First-principles data

Formula; Space group; System; Method; Remark; Result
amorphous In-Zn oxide (In:Zn = 1:5); -; "Zn atom (bonded to 4 O; 3.45 Å from the defect) at an O vacancy (charge +2; the missing O was bonded to 4 Zn; nearest metals Zn at 1.9 Å, Zn at 1.9 Å, Zn at 2.1 Å, Zn at 2.3 Å and Zn at 3.4 Å)"; r2SCAN; "such values missed their lab check; a learned potential made the glass; includes a lasting rearrangement of the glass"; "⁶⁷Zn quadrupole coupling constant (C_Q) -23.6 MHz; electric field gradient asymmetry parameter 0.89"
adsorbate-free Rh (111) facet; -; "C atom (in CH2O; bonded to 2 H and O, and to Rh of the surface) of the adsorbed product of the step OMe* → H2C=O* + H* (earlier: OMe is adsorbed alone), coverage 1.01 × 10¹⁴ cm⁻²"; RPBE ΔSCF on r²SCAN+rVV10 geometries; the product may have lower forms; C 1s core-level binding energy relative to EF (calibrated against one experimental peak) 284.49 eV
gas-phase ligand exchange Rh(acac)(cod) + Al(CH3)2Cl → Rh(cod)Cl + Al(acac)(CH3)2; -; acac: acetylacetonate, cod: 1,5-cyclooctadiene; PW6B95-D3(BJ)//ωB97X-D3(BJ); not checked against measurements; H(TS) − ΣH(isolated starting reactants) at 298 K for step 1 of 2 on the singlet path -47.7 kJ mol⁻¹
the gas-phase reaction MoOF4 + cyclo[CH2SiH2CH2SiH2] → MoO(CH2SiH2CH2SiH2F)F3; -; "second reactant: a molecular model of a carbosilane ring of two Si; surface modeled: a low-k organosilicate"; ωB97M-V//ωB97X-D3(BJ); "not checked against measurements; the new group bends back onto the metal, which a surface may not allow"; "molar Gibbs energy change on reaction at 200 °C and a pressure of 1 bar -49.4 kJ mol⁻¹; molar Gibbs energy change on reaction at 300 °C and a pressure of 1 bar -33.1 kJ mol⁻¹; molar Gibbs energy change on reaction at 400 °C and a pressure of 1 bar -16.9 kJ mol⁻¹"
orthorhombic molybdenum mononitride; Pnma, orthorhombic; Ir incorporated on the N sublattice (Ir_N); RPBE on r²SCAN geometries; "not checked against measurements; the perfect host can distort, which makes this less sure"; solution energy of Ir relative to bulk Ir and N₂ 5.67 eV
aluminum nitride; -; Os incorporated on the Al sublattice (Os_Al), charge 0, spin 1/2, about Cs symmetry, nucleus: Al with 4 N at 1.86 to 1.89 Å, 3.12 Å from the atom with the most spin, mean of 2 alike; PBEsol on HSE06 geometries; the isotropic part lacks core polarization; "isotropic hyperfine parameter a for ²⁷Al -4.45 MHz; ²⁷Al anisotropic hyperfine constant b (A∥ = a + 2b) 1.00 MHz"
α-cristobalite SiO₂(101) slab bearing 4.9 single silanols (≡Si-OH) per square nanometer of surface; -; "band of the bend of OH bonded to Si (the higher in wavenumber of 2 such; one mode per cell) at the reacting site after the step O-HfBr3* + H2O → O-HfBr2(OH)* + HBr (earlier: HfBr4 binds at O-H and loses Br as HBr), 1.6 nm² supercell"; rev-vdW-DF2; "not checked against measurements; the product may have lower forms"; infrared intensity per cell for polarization perpendicular to the surface 140 km/mol
MgO; Fm-3m; F on O's site next to interstitial H, charge +1, spin 1/2, about C3v symmetry, nucleus: O with 1 H at 1.92 Å and 6 Mg at 2.08 to 2.16 Å, 1.92 Å from the atom with the most spin, mean of 3 alike; PBEsol on HSE06 geometries; this charge is never the stable one; "isotropic hyperfine interaction with the oxygen-17 nucleus -70.4 MHz; electron–nuclear dipolar coupling constant T for ¹⁷O (A∥ = A_iso + 2T) -21.4 MHz; eQV_zz/h at the ¹⁷O nucleus -1.04 MHz; site spin magnetisation (Voronoi-cell integration) 0.133 electrons"
the reaction Ni(iPr-dad)2(g) + 1/2 Si2Cl6(g) + 3/2 H2(g) → NiSi(s) + 2 CH3C(CH2)NH2(g) + 2 CH2CNH(g) + 3 C2H4(g) + 3 HCl(g); -; iPr-dad: 1,4-diisopropyl-1,4-diazabutadiene; ωB97M-V with measured sublimation enthalpies and rev-vdW-DF2's formation energy of the solid; this method missed its lab check; reaction enthalpy ΔH at T = 298 K 6.40 eV
rhombohedral perovskite lanthanum aluminum oxide; -; Co incorporated on the Al sublattice (Co_Al); G₀W₀@r²SCAN + r²SCAN relaxation energies; "less sure for a partly filled d or f shell; r2SCAN misplaces the host's 4f levels; the host's gap may be too narrow; not converged with the cell's size; not checked against measurements"; charge-state transition level (+1/0) referenced to the VBM 1.39 eV
baddeleyite-type hafnium dioxide; -; Si–Ta defect pair (Si_Hf–Ta_Hf), lowest-energy configuration for each charge state; DD-r²SCAN; not checked against measurements; "relaxation volume of the defect with charge -1, electron chemical potential at the VBM 6.8 Å³; relaxation volume of the defect with charge -1, electron chemical potential at the CBM 5.6 Å³; dE_f/dε_∥ ((001) biaxial strain, tension positive, charge state -1, EF = E_VBM) 25 meV/%; strain sensitivity of the charged-state formation energy at the VBM, q = -1, uniaxial tensile stress along [100], signed per unit tensile strain -128 meV/%"
titanium mononitride; Fm3̄m, cubic; ordered alloy formed by replacing 1 out of every 8 Ti atoms with Nb, neutral Ti7NbN8 cell of symmetry Fm-3m, in tension along [100], other stresses relaxed; r2SCAN; -; "lateral strain in the [010] direction at 1% elongation -0.2 %; lateral strain in the [010] direction at 2.5% elongation -0.4 %; lateral strain in the [010] direction at 5% elongation -0.8 %; lateral strain in the [010] direction at 7.5% elongation -1.1 %; lateral strain in the [010] direction at 10% elongation -1.5 %; lateral strain in the [010] direction at 12.5% elongation -1.8 %"
Pd2Al3; P-3m1; -; RPBE on rescaled r²SCAN geometries; not checked against measurements; ballistic conductance per cross-sectional area of the bulk crystal for [21̄1̄0] transport at 300 K 0.546 ×10¹⁵ S/m²
gallium(III) nitride; -; As–F defect pair (As_N–F_N), charge +1, spin 1/2, about C1 symmetry, nucleus: Ga with 4 N at 1.93 to 1.95 Å, 5.1 Å from the atom with the most spin; HSE06; "this charge is never the stable one; the isotropic part lacks core polarization"; "isotropic hf interaction constant a of ⁶⁹Ga 45.4 MHz; b(⁶⁹Ga) (axial hf term, A∥ = a + 2b) 3.12 MHz"
gaseous Ru(CO)3(NCMe); -; name: (acetonitrile)tricarbonylruthenium; binary-encounter-Bethe (BEB) theory on G0W0 levels//ωB97X-D3(BJ); not checked against measurements; "maximum total EI cross section 23.3 Å²; E(σ_max) for electron-impact ionization 81 eV"
hexagonal silicon carbide; P6₃mc, hexagonal; interstitial silicon at an a-type threading edge dislocation (TED), 4H stacking, [0001] line with b = 1/3⟨11-20⟩, glide on (11̄00), lowest-energy reconstruction found for the core, single defect per 10.1 Å length of dislocation; r2SCAN; -; "lowest-energy site to core center distance (q = 0) 0.2 Å; excess Voronoi cell volume in the defect-free core at its preferred segregation site (charge state 0) 21.8 %"